{"compound": "AlCo2GeTa2", "space_group": "P-4m2", "method": "r2SCAN meta-GGA", "density [g/cm³]": 10.41, "energy above the convex hull of competing phases [meV/atom]": 185, "cohesive energy of the solid [eV per atom]": 5.77, "D(E_F) [per eV per atom]": 0.92}